First-principles data

Formula	Case	Functional	Remark	Result
bare Mo(110) slab	reaction [C12H28NSi]* + Mo(CO)6 → [C12H28NSi]Mo(CO)5* + CO at a full inhibitor layer of (dimethylamino)dimethyl(octyl)silane (bound by SiMe2(nOct)(NMe2) → SiC12H28N* + ½ H2; 2.6 per nm²), 1.54 nm² surface unit cell	rev-vdW-DF2//r2SCAN+rVV10	not checked against measurements; from a constrained structure, not a true saddle; its electronic state is in doubt	transition-state energy (relative to the separated reactants) 1.25 eV; activation barrier (from the adsorbed state) 1.73 eV
bare W(110) slab	reaction Ru(acac)3 → C15H20O6Ru* + H* (by C-H scission; Ru(acac)3 = tris(acetylacetonato)ruthenium), surface cell area 1.48 nm², p = 10 Pa	transition-state theory on optB88-vdW//r2SCAN+rVV10	r2SCAN+rVV10 missed its lab check on sticking probabilities; a lower path may exist; assumes that the H is carried off; crowded by its periodic images; the adsorbed molecule has a nearly broken bond	log10 of the net rate per site in s⁻¹, ignoring competing reactions (150 °C) -5.7; log10 of the net rate per site in s⁻¹, ignoring competing reactions (250 °C) -1.9; log10 of the net rate per site in s⁻¹, ignoring competing reactions (350 °C) 0.8; log10 of the net rate per site in s⁻¹, ignoring competing reactions (450 °C) 2.7
bare TiN(100) slab	Mo(CO)6 adsorbed on a full inhibitor layer of 1,2,4-triazole (bound by triazole → C2H2N3* + ½ H2; 5.6 per nm²), less one molecule per cell,, 1.78 nm² surface unit cell	r2SCAN+rVV10	not checked against measurements	molecular adsorption energy (negative if bound) -0.95 eV
bare Cu(111) slab	reaction Ta(NtBu)(NMe2)3 → Ta(NtBu)(NMe2)2* + NMe2* (Ta(NtBu)(NMe2)3 = (tert-butylimido)tris(dimethylamido)tantalum) at a full inhibitor layer of aniline (bound by aniline → C6H6N* + ½ H2; 5.4 per nm²), less one molecule per cell,, 1.48 nm² surface unit cell	r2SCAN+rVV10	not checked against measurements; a surface atom is drawn up, over an unknown barrier; from a constrained structure, not a true saddle; the inhibitors move aside, over an unknown barrier	transition-state energy (relative to the separated reactants) 2.46 eV; activation barrier (from the adsorbed state) 3.17 eV; shift of the transition-state energy by the inhibitor (inhibited less uninhibited surface, each at its best site) 3.85 eV
bare NiAl(110) slab	reaction Ru(EtCp)2 → C14H17Ru* + H* (by C-H scission; Ru(EtCp)2 = bis(ethylcyclopentadienyl)ruthenium) at a full inhibitor layer of butanethiol (bound by BuSH → C4H9S* + ½ H2; 6.5 per nm²), less one molecule per cell,, surface cell area 0.92 nm², p = 10 Pa	transition-state theory on r2SCAN+rVV10	not checked against measurements; a higher saddle may lie on the way; a lower path may exist; assumes that the H is carried off; the reference layer relaxed to a lower form; with estimated vibrations	log10 of the net rate per site in s⁻¹, ignoring competing reactions (150 °C) -36.2; log10 of the net rate per site in s⁻¹, ignoring competing reactions (250 °C) -29.4; log10 of the net rate per site in s⁻¹, ignoring competing reactions (350 °C) -24.7
amorphous SiO2 with 4.1 OH per 100 Å² of surface	reaction Ru(tmm)(CO)3 → Ru(tmm)(CO)2* + CO (Ru(tmm)(CO)3 = tricarbonyl(trimethylenemethane)ruthenium) at a full inhibitor layer of phenol (bound by phenol + OH* → C6H5O* + H2O; 4.1 per nm²), less one molecule per cell,, 1.45 nm² surface unit cell	HSE06-D3(BJ)//r2SCAN+rVV10	not checked against measurements; from a constrained structure, not a true saddle; one patch of a glass that a learned potential made; the constraint may raise the top; the slab has a lower form	transition-state energy (relative to the separated reactants) 2.24 eV; activation barrier (from the adsorbed state) 2.91 eV; shift of the transition-state energy by the inhibitor (inhibited less uninhibited surface, each at its best site) 1.30 eV
amorphous Si3N4 with 4.3 NH2 and 4.3 NH per nm²	reaction C4H11O3Si* + H2 → Si(nBu)(OH)3 + H* at a full inhibitor layer of butyltrihydroxysilane (bound by Si(nBu)(OH)3 + NH2* → SiC4H11O3* + NH3; 3.4 per nm²), 1.16 nm² cell	r2SCAN+rVV10	one patch of a glass that a learned potential made; the slab has a lower form	Bader charge of the reacting Si atom at the transition state 3.15 e; Bader charge of the reacting O atom at the transition state -1.55 e
adsorbate-free amorphous Al2O3	reaction [C6H6N]* + HfCl4 → Cl* + [C6H6N]HfCl3 at a full inhibitor layer of aniline (bound by aniline → C6H6N* + H*; 2.7 per nm²), surface cell area 1.11 nm², p = 10 Pa	transition-state theory on HSE06-D3(BJ)//r2SCAN+rVV10	not checked against measurements; from a constrained structure, not a true saddle; one patch of a glass that a learned potential made; the products lie above the transition state; with estimated vibrations	log10 of the net rate per site in s⁻¹, ignoring competing reactions (150 °C) -1.2; log10 of the net rate per site in s⁻¹, ignoring competing reactions (250 °C) 1.9; log10 of the net rate per site in s⁻¹, ignoring competing reactions (350 °C) 2.5
amorphous HfO2 with 6.7 OH per 100 Å² of surface	reaction [C3H3N2]H* + Hf(NMe2)4 → [C3H3N2]Hf(NMe2)3* + HNMe2 (Hf(NMe2)4 = tetrakis(dimethylamido)hafnium) at a full inhibitor layer of imidazole (bound by imidazole + OH* → C3H3N2* + H2O; 3.3 per nm²), 1.19 nm² surface unit cell	r2SCAN+rVV10	not checked against measurements; one patch of a glass that a learned potential made	transition-state energy (relative to the separated reactants) -0.97 eV; reaction energy (from the separated reactants to the adsorbed products) -1.83 eV; reaction energy (from the separated reactants to the separated products) -1.21 eV
Cu2O(100) with 5.6 bridging OH/nm² standing in for copper's native oxide, carrying the product of the reaction O-H* + MoOCl4 → O-MoOCl3* + HCl	reaction MoOCl3* + H2 → MoHOCl2* + HCl, surface cell area 1.43 nm², p = 10 Pa	transition-state theory on r2SCAN+rVV10	not checked against measurements; the precursor's own reaction is doubtful	Arrhenius activation energy of the reaction from the adsorbed state (250 °C) 1.02 eV; log10 of the prefactor of the reaction from the adsorbed state in s⁻¹ (250 °C) 9.7; log10 of the rate constant of the reaction from the adsorbed state in s⁻¹ (250 °C) -0.1; log10 of the reverse rate constant in s⁻¹ (250 °C) 12.1; Arrhenius activation energy of desorption of the gaseous product (250 °C) 0.29 eV; log10 of the prefactor of desorption of the gaseous product in s⁻¹ (250 °C) 14.8
bare (010) surface plane of NiSi (Pnma indexing, shortest cell edge along b)	reaction [C4H9S]* + Ru(EtCp)2 → EtCp* + [C4H9S]Ru(EtCp) (Ru(EtCp)2 = bis(ethylcyclopentadienyl)ruthenium) at a full inhibitor layer of butanethiol (bound by BuSH → C4H9S* + H*; 4.4 per nm²), less one molecule per cell,, 1.13 nm² surface unit cell	r2SCAN+rVV10	not checked against measurements; the reference layer relaxed to a lower form; the slab has a lower form	reaction energy (from the separated reactants to the separated products) 2.40 eV
O-precovered Ru(0001) (θ = 0.25 ML, hcp hollows, 2×2 structure)	reaction Ru(tmm)(CO)3 → Ru(tmm)(CO)2* + CO* (Ru(tmm)(CO)3 = tricarbonyl(trimethylenemethane)ruthenium) at a full inhibitor layer of (dimethylamino)trimethylsilane (bound by SiMe3(NMe2) → SiC3H9* + C2H6N*; 1.1 per nm²), surface cell area 1.76 nm², p = 10 Pa	transition-state theory on optB88-vdW//r2SCAN+rVV10	not checked against measurements; a higher saddle may lie on the way; from a constrained structure, not a true saddle; the inhibitors move aside, over an unknown barrier; with estimated vibrations	log10 of the rate constant of the reaction from the adsorbed state in s⁻¹ (250 °C) 8.1
model Ru native oxide: disordered RuO2 overlayer on Ru(0001), 3.8 OH per nm²	reaction Ru(EtCp)2 → C14H17Ru* + H* (by C-H scission, and then H2O leaves to the gas; Ru(EtCp)2 = bis(ethylcyclopentadienyl)ruthenium) at a full inhibitor layer of pyridine (bound by pyridine → pyridine*; 1.9 per nm²), less one molecule per cell,, surface cell area 1.57 nm², p = 10 Pa	transition-state theory on optB88-vdW//r2SCAN+rVV10	not checked against measurements; a higher saddle may lie on the way; an unconfirmed saddle; its electronic state is in doubt; one patch of a glass that a learned potential made; with estimated vibrations	log10 of the net rate per site in s⁻¹, ignoring competing reactions (150 °C) -6.9; log10 of the net rate per site in s⁻¹, ignoring competing reactions (250 °C) -3.1; log10 of the net rate per site in s⁻¹, ignoring competing reactions (350 °C) -2.0
hydroxylated hexagonal La2O3(0001), with 10.0 OH per nm²	reaction O-H* + HfCp(NMe2)3 → O-Hf(C5H5)(NMe2)2* + HNMe2 (HfCp(NMe2)3 = (cyclopentadienyl)tris(dimethylamido)hafnium), 1.20 nm² cell	HSE06-D3(BJ)//r2SCAN+rVV10	r2SCAN+rVV10 missed its lab check on barriers; the slab has a lower form; the surface has many forms, and lower ones may exist	transition-state energy (relative to the separated reactants) -1.31 eV
wurtzite-structure (B4) CoO(0001) with 5.7 bridging OH per nm², standing in for the native oxide of cobalt	reaction O-H* + Ru(tmm)(CO)3 → O-Ru(CO)3(tmm·H)* (Ru(tmm)(CO)3 = tricarbonyl(trimethylenemethane)ruthenium) at a full inhibitor layer of 3-hexyne (bound by hexyne + H* → C6H11*; 2.8 per nm²), less one molecule per cell,, surface cell area 1.40 nm², p = 10 Pa	transition-state theory on optB88-vdW//r2SCAN+rVV10	not checked against measurements; the product can fall back, so it assumes a further step that takes 1 s; this method nearly closes the oxide's gap; with estimated vibrations	log10 of the net rate per site in s⁻¹, ignoring competing reactions (150 °C) -13.4; log10 of the net rate per site in s⁻¹, ignoring competing reactions (250 °C) -13.5; log10 of the net rate per site in s⁻¹, ignoring competing reactions (350 °C) -13.5
bare Co(0001) slab	dichlorobis(cyclopentadienyl)hafnium adsorbed, 0.84 nm² surface unit cell	r2SCAN+rVV10	crowded by its periodic images; the adsorbed molecule has a nearly broken bond	change in the cell's dipole moment on adsorption (positive if its positive end points outward) 0.72 e Å; change in work function on adsorption -1.56 eV; zero-point correction to the adsorption energy -0.13 eV; harmonic entropy of adsorption (250 °C, 1 bar) -196 J/(mol K)